Simulation summary

spinel zinc cobaltite by r²SCAN+U -> V/N 9.4 Å3/atom
triclinic NaLi$_2$AlH$_6$ (space group No. 2) by r2SCAN -> ρ 1.18 g/cm^3, cohesive energy per atom 2.48 eV per atom